Calculated properties

ScGaZnO4 [R3m], on the lattice of InGaZnO4 by PET-MAD-S 1.6+D3(BJ) (machine-learned potential) (remark: without LO-TO splitting) → top zone-centre optical mode 649 cm-1
monoclinic Ge2Sc2Se2Te3 [#8] by PET-OMat-S (machine-learned potential) (remark: without LO-TO splitting) → top zone-centre optical mode 218 cm-1